| crystal | system | theory | remark | result |
|---|---|---|---|---|
| amorphous HfO₂ with 6.7 OH/nm² | reaction O-H* + ZnEt2 → O-ZnEt* + C2H6 (ZnEt2 = diethylzinc) at a full inhibitor layer of (dimethylamino)trimethylsilane (bound by SiMe3(NMe2) + H* → SiC3H9* + C2H7N; 2.5 per nm²), less one molecule per cell,, 1.19 nm² periodic slab model | r²SCAN+rVV10 | not checked against measurements; one patch of a glass that a learned potential made | ΔE‡ relative to the separated reactants -0.71 eV; Ea from the adsorbed state 0.27 eV; ΔE‡ shift of the TS level by the inhibitor (inhibited − uninhibited, best site on each) -0.26 eV; ΔE_rxn (separated reactants → adsorbed products) -2.22 eV; overall reaction energy, separated reactants to separated products -1.81 eV |
| TiN (100), bare | reaction CCTBA → Co2(CO)6* + C6H10* (CCTBA = dicobalt hexacarbonyl tert-butylacetylene) at a full inhibitor layer of butanethiol (bound by BuSH → C4H9S* + ½ H2; 5.6 per nm²), supercell area 1.78 nm², p_gas = 10 Pa | transition-state theory on r²SCAN+rVV10 | not checked against measurements; a structure isn't fully relaxed; a surface atom is drawn up, over an unknown barrier; from a constrained structure, not a true saddle; its electronic state is in doubt; the reference layer relaxed to a lower form; with estimated vibrations | log10 of the pre-exponential factor for the reaction from the adsorbed state in s⁻¹ at 250 °C 12.9; log10(k/s⁻¹) from the adsorbed state at 250 °C -53.5 |